Computed values

When orthorhombic BaPd₂Ge (Pmmn) is calculated with r2SCAN, the hyperbolic bandwidth is 0.35 eV and the average interband contribution to Im(ε) in the 800–2500 nm range is 22. When tetragonal Ca₂Ni₄AlP₃ (P-4m2) is calculated with r2SCAN, the hyperbolic bandwidth is 0.00 eV and the average interband contribution to Im(ε) in the 800–2500 nm range is 23. When La3Y (Cmmm) is calculated with r2SCAN, the hyperbolic bandwidth is 0.00 eV and the average interband contribution to Im(ε) in the 800–2500 nm range is 58. We ran r2SCAN on hexagonal Ti₄Zn₃ (P6/mmm) and found that its hyperbolic bandwidth is 0.00 eV and its average interband contribution to Im(ε) in the 800–2500 nm range is 34. When Y2Cu2Ga (C2/c) is calculated with r2SCAN, the hyperbolic bandwidth is 0.00 eV and the average interband contribution to Im(ε) in the 800–2500 nm range is 47. When rhombohedral Ca₂LaMg₉ (R-3m) is calculated with r2SCAN, the hyperbolic bandwidth is 0.00 eV and the average interband contribution to Im(ε) in the 800–2500 nm range is 49. When Mg13Ag3 (P-6m2) is calculated with r2SCAN, the hyperbolic bandwidth is 0.00 eV and the average interband contribution to Im(ε) in the 800–2500 nm range is 45. When Mg3NiRh2Sn3 (P-62m) is calculated with r2SCAN, the hyperbolic bandwidth is 0.00 eV and the average interband contribution to Im(ε) in the 800–2500 nm range is 47. We ran r2SCAN on monoclinic AuSbAs₂ (C2/m) and found that its hyperbolic bandwidth is 0.00 eV and its average interband contribution to Im(ε) in the 800–2500 nm range is 34. When tetragonal MnCuAl (P4/nmm) is calculated with r2SCAN, the hyperbolic bandwidth is 0.00 eV and the average interband contribution to Im(ε) in the 800–2500 nm range is 35. When YScMg (I4mm) is calculated with r2SCAN, the hyperbolic bandwidth is 0.00 eV and the average interband contribution to Im(ε) in the 800–2500 nm range is 32. We ran r2SCAN on monoclinic Pd₂IrTe₄ (C2/m) and found that its hyperbolic bandwidth is 0.00 eV and its average interband contribution to Im(ε) in the 800–2500 nm range is 45. When tetragonal Ni₆GeSb (P4/mmm) is calculated with r2SCAN, the hyperbolic bandwidth is 0.00 eV and the average interband contribution to Im(ε) in the 800–2500 nm range is 45. We ran r2SCAN on tetragonal ZnGa₈Al₅ (I-4) and found that its hyperbolic bandwidth is 0.00 eV and its average interband contribution to Im(ε) in the 800–2500 nm range is 116. When tetragonal Ti₂PdAl (P4/mmm) is calculated with r2SCAN, the hyperbolic bandwidth is 0.00 eV and the average interband contribution to Im(ε) in the 800–2500 nm range is 37. When orthorhombic Nb₄W₃Mo (Pmmm) is calculated with r2SCAN, the hyperbolic bandwidth is 0.00 eV and the average interband contribution to Im(ε) in the 800–2500 nm range is 28.